{"compound": "Nb6Mo5Pt", "space_group": "Immm", "method": "PET-OMat-S (machine-learned potential)", "enthalpy of formation [eV per atom]": -0.2}
{"compound": "PdPt6Fe", "space_group": "Pmm2", "system": "on the lattice of FeCo6Pd", "method": "optB88-vdW", "magnetic moment [μB/atom]": 0.5}
{"compound": "SnSTe", "space_group": "F-43m", "method": "PET-OMAD-S (machine-learned potential)", "longitudinal sound speed in the polycrystalline material [km s⁻¹]": 3.131, "S-wave velocity of the polycrystalline material [km s⁻¹]": 1.516, "Debye temperature ΘD from the average sound velocity [K]": 168.1}
{"compound": "C7H4NiO2S7", "space_group": "C2/c", "method": "TASK", "remark": "doubtful", "hole eff. mass (directional harmonic avg.) [m0]": 5.655}